Simulation summary

## gas-phase reaction Pt(CH$_{3}$)I(CO)$_{2}$ + HI → PtI$_{2}$(CO)$_{2}$ + CH$_{4}$
transition-state theory with Eckart tunneling on CCSD(T)//ωB97X-D3(BJ) results
remark: the same calculation in ωB97M-V missed its lab check on rates; its basis overbinds saddles with such heavy atoms, so the barrier is probably too low
log10 of the bimolecular rate constant in cm³/(molecule·s) at 100 °C (high-pressure limit): -25.8
log10 of the bimolecular rate constant in cm³/(molecule·s) at 200 °C (high-pressure limit): -23.3
log10 of the bimolecular rate constant in cm³/(molecule·s) at 300 °C (high-pressure limit): -21.6
log10 of the bimolecular rate constant in cm³/(molecule·s) at 400 °C (high-pressure limit): -20.4

## the gas-phase abstraction Ga(C2H5)3 + O → Ga(C2H4)(C2H5)2 + OH
transition-state theory with Eckart tunneling on r²SCAN-D4//ωB97X-D3(BJ) results
remark: in ωB97M-V at 300 °C it's limited by collisions, so only an upper bound; overstated, as the saddle lies below the reactants; the pair may be trapped as a complex
log10 of the bimolecular rate constant in cm³/(molecule·s) at 100 °C (high-pressure limit): -9.2
log10 of the bimolecular rate constant in cm³/(molecule·s) at 200 °C (high-pressure limit): -9.2
log10 of the bimolecular rate constant in cm³/(molecule·s) at 300 °C (high-pressure limit): -9.1
log10 of the bimolecular rate constant in cm³/(molecule·s) at 400 °C (high-pressure limit): -9.1

## gas-phase ligand transfer Sb(N(CH$_{3}$)$_{2}$)3 + BH$_{3}$ -> SbH(N(CH$_{3}$)$_{2}$)2 + BH$_{2}$N(CH$_{3}$)$_{2}$
transition-state theory with Eckart tunneling on PW6B95-D3(BJ)//ωB97X-D3(BJ) results
remark: not checked against measurements; in ωB97M-V at 300 °C it's limited by collisions, so only an upper bound; overstated, as the saddle lies below the reactants
log10 of the bimolecular rate constant in cm³/(molecule·s) at 100 °C (high-pressure limit): -9.2
log10 of the bimolecular rate constant in cm³/(molecule·s) at 200 °C (high-pressure limit): -9.2
log10 of the bimolecular rate constant in cm³/(molecule·s) at 300 °C (high-pressure limit): -9.1
log10 of the bimolecular rate constant in cm³/(molecule·s) at 400 °C (high-pressure limit): -9.1

## exchange reaction HfH(CH$_{3}$O)$_{3}$(g) + SiH$_{4}$(g) → HfH$_{2}$(CH$_{3}$O)$_{2}$(g) + SiH$_{3}$OCH$_{3}$(g)
transition-state theory with Eckart tunneling on r²SCAN-D4//ωB97X-D3(BJ) results
remark: not checked against measurements
log10 of the bimolecular rate constant in cm³/(molecule·s) at 100 °C (high-pressure limit): -22.2
log10 of the bimolecular rate constant in cm³/(molecule·s) at 200 °C (high-pressure limit): -19.2
log10 of the bimolecular rate constant in cm³/(molecule·s) at 300 °C (high-pressure limit): -18.0
log10 of the bimolecular rate constant in cm³/(molecule·s) at 400 °C (high-pressure limit): -17.2

## the gas-phase protolysis Pt(CH2CHCH2)2 + HBr → Pt(CH2CHCH2)Br + CH3CHCH2
transition-state theory with Eckart tunneling on CCSD(T)//ωB97X-D3(BJ) results
remark: the same calculation in ωB97M-V missed its lab check on rates; its basis overbinds saddles with such heavy atoms, so the barrier is probably too low
log10 of the bimolecular rate constant in cm³/(molecule·s) at 100 °C (high-pressure limit): -21.2
log10 of the bimolecular rate constant in cm³/(molecule·s) at 200 °C (high-pressure limit): -19.6
log10 of the bimolecular rate constant in cm³/(molecule·s) at 300 °C (high-pressure limit): -18.4
log10 of the bimolecular rate constant in cm³/(molecule·s) at 400 °C (high-pressure limit): -17.6

## gas-phase ligand exchange AlF3 + Si(CH3)3(N(CH3)2) → Al(N(CH3)2)F2 + SiF(CH3)3
transition-state theory with Eckart tunneling on PBE0-D3(BJ)//ωB97X-D3(BJ) results
remark: not checked against measurements; overstated, as the saddle lies below the reactants; the pair may be trapped as a complex
log10 of the bimolecular rate constant in cm³/(molecule·s) at 100 °C (high-pressure limit): -9.9
log10 of the bimolecular rate constant in cm³/(molecule·s) at 200 °C (high-pressure limit): -11.0
log10 of the bimolecular rate constant in cm³/(molecule·s) at 300 °C (high-pressure limit): -11.8
log10 of the bimolecular rate constant in cm³/(molecule·s) at 400 °C (high-pressure limit): -12.4

## gas-phase silylation MoHCp(CO)3 + SiH4 → MoH(SiH3)(CO)3 + CpH
transition-state theory with Eckart tunneling on PBE0-D3(BJ)//ωB97X-D3(BJ) results
remark: not checked against measurements; a lower saddle may exist
log10 of the bimolecular rate constant in cm³/(molecule·s) at 100 °C (high-pressure limit): -41.4
log10 of the bimolecular rate constant in cm³/(molecule·s) at 200 °C (high-pressure limit): -35.3
log10 of the bimolecular rate constant in cm³/(molecule·s) at 300 °C (high-pressure limit): -31.3
log10 of the bimolecular rate constant in cm³/(molecule·s) at 400 °C (high-pressure limit): -28.5

## exchange reaction TiH$_{3}$Cl(g) + SiH$_{4}$(g) → TiH$_{4}$(g) + SiH$_{3}$Cl(g)
transition-state theory with Eckart tunneling on CCSD(T)//ωB97X-D3(BJ) results
remark: not checked against measurements; its basis overbinds saddles with such heavy atoms, so the barrier is probably too low
log10 of the bimolecular rate constant in cm³/(molecule·s) at 100 °C (high-pressure limit): -28.7
log10 of the bimolecular rate constant in cm³/(molecule·s) at 200 °C (high-pressure limit): -24.6
log10 of the bimolecular rate constant in cm³/(molecule·s) at 300 °C (high-pressure limit): -22.0
log10 of the bimolecular rate constant in cm³/(molecule·s) at 400 °C (high-pressure limit): -20.3

## formation of RhH$_{2}$(SiCl$_{3}$)(CO)$_{3}$ from RhH(CO)$_{3}$ and SiHCl$_{3}$ by gas-phase oxidative addition
transition-state theory with Eckart tunneling on CCSD(T)//ωB97X-D3(BJ) results
remark: the same calculation in ωB97M-V missed its lab check on rates; overstated, as the saddle lies below the reactants; may be far slower at low pressure; its basis overbinds saddles with such heavy atoms, so the barrier is probably too low
log10 of the bimolecular rate constant in cm³/(molecule·s) at 100 °C (high-pressure limit): -13.6
log10 of the bimolecular rate constant in cm³/(molecule·s) at 200 °C (high-pressure limit): -14.0
log10 of the bimolecular rate constant in cm³/(molecule·s) at 300 °C (high-pressure limit): -14.3
log10 of the bimolecular rate constant in cm³/(molecule·s) at 400 °C (high-pressure limit): -14.4

## the gas-phase protolysis Ta(NH2)2I3 + NH3 → Ta(NH2)3I2 + HI
transition-state theory with Eckart tunneling on PBE0-D3(BJ)//ωB97X-D3(BJ) results
remark: the same calculation in ωB97M-V missed its lab check on rates
log10 of the bimolecular rate constant in cm³/(molecule·s) at 100 °C (high-pressure limit): -16.4
log10 of the bimolecular rate constant in cm³/(molecule·s) at 200 °C (high-pressure limit): -15.6
log10 of the bimolecular rate constant in cm³/(molecule·s) at 300 °C (high-pressure limit): -15.2
log10 of the bimolecular rate constant in cm³/(molecule·s) at 400 °C (high-pressure limit): -14.9

## gas-phase reaction WO$_{2}$Cl$_{2}$ + H$_{2}$O$_{2}$ → WO$_{2}$(OOH)Cl + HCl
transition-state theory with Eckart tunneling on PW6B95-D3(BJ)//ωB97X-D3(BJ) results
remark: the same calculation in ωB97M-V missed its lab check on rates
log10 of the bimolecular rate constant in cm³/(molecule·s) at 100 °C (high-pressure limit): -20.9
log10 of the bimolecular rate constant in cm³/(molecule·s) at 200 °C (high-pressure limit): -19.6
log10 of the bimolecular rate constant in cm³/(molecule·s) at 300 °C (high-pressure limit): -18.7
log10 of the bimolecular rate constant in cm³/(molecule·s) at 400 °C (high-pressure limit): -18.0

## formation of IrH(CH$_{2}$CHCH$_{2}$)I(CO)$_{3}$ from Ir(CH$_{2}$CHCH$_{2}$)(CO)$_{3}$ and HI by gas-phase oxidative addition
transition-state theory with Eckart tunneling on PBE0-D3(BJ)//ωB97X-D3(BJ) results
remark: the same calculation in ωB97M-V missed its lab check on rates; part of the path wasn't followed, so the barrier may be higher; may be far slower at low pressure
log10 of the bimolecular rate constant in cm³/(molecule·s) at 100 °C (high-pressure limit): -18.1
log10 of the bimolecular rate constant in cm³/(molecule·s) at 200 °C (high-pressure limit): -17.0
log10 of the bimolecular rate constant in cm³/(molecule·s) at 300 °C (high-pressure limit): -16.3
log10 of the bimolecular rate constant in cm³/(molecule·s) at 400 °C (high-pressure limit): -15.8